{"compound": "CdAs", "space_group": "Fm-3m", "method": "PET-MAD-S 1.6 (machine-learned potential)", "ΔEf [eV/atom]": 0.07}
{"compound": "Hf2ZrO6", "space_group": "P-3m1", "method": "GW (G0W0 from PBE)", "theoretical lowest direct bandgap [eV]": 5.193}